First-principles data

## Hf2Zr2N3 [C2/m], (001) surface, 10.8 Å film
rev-vdW-DF2 results
average DOS within approximately ±0.2 eV of the Fermi level: 0.519 states/eV per atom

## Sr2Rh5Sb4 [Fmmm, #69], antimony-site germanium (Ge_Sb), 1 in 12
PBEsol results
average DOS within approximately ±0.4 eV of the Fermi level: 0.523 states/eV per atom

## TiMoSiC3 [P3m1, #156], neutral carbon-site vacancy (V_C) (site 2 of 6), 48-atom cell
HSE06 results
average DOS within approximately ±0.4 eV of the Fermi level: 0.126 states/eV per atom

## La6Ag2Zn (11-20) surface [P-3m1, #164], 10.9 Å film
PBEsol results
work function φ: 2.97 eV

## Sc4AsS3 [I4/mmm], (100) surface, 13.1 Å film
r2SCAN results
E_surf: 0.64 J m-2

## MnRu2As [Fm-3m, #225]
PBEsol results
mean atomic volume: 13.2 Å³/atom

## K5PtAuO2 [P4/mmm, #123]
HSEsol results
theoretical widest band gap in the vicinity of the Fermi level: 0.713 eV
theoretical energy gap between occupied and unoccupied states: 0.713 eV

## RuBiAs [P2_1/c, #14]
rev-vdW-DF2 results
average DOS within approximately ±0.4 eV of the Fermi level: 0.641 states/eV per atom

## Ti2WMn3 [P4/mmm, #123], neutral tungsten antisite on the manganese site (W_Mn) (8-fold site), 24-atom cell, from the pure elements
r2SCAN results
defect formation enthalpy ΔH_f: 0.98 eV

## BaCdS2 (001) surface [Pnma, #62], 6.9 Å film
r2SCAN results
theoretical E_g: 2.63 eV

## In3Ga4P3As4 [R3m, #160], neutral indium-site vacancy (V_In) (next to 4 P), 42-atom cell, from the pure elements
r2SCAN results
remark: doubtful
defect formation enthalpy ΔH_f: 4.23 eV

## La5Pb3S [P6_3/mcm, #193], lead-site bismuth (Bi_Pb), 1 in 12
r2SCAN+SOC results
average DOS within approximately ±0.4 eV of the Fermi level: 0.685 states/eV per atom